First-principles data

With DFT (PBEsol), we obtain for anatase titania (I4_1/amd, No. 141) (-3% isotropic strain within the (110) plane) a strain along the (110) plane normal of 3.284 %. With DFT (PBEsol), we obtain for ZrTiS4 (I-4m2) (+1% biaxial strain in the (110) plane) a strain along the (110) plane normal of -0.800 %.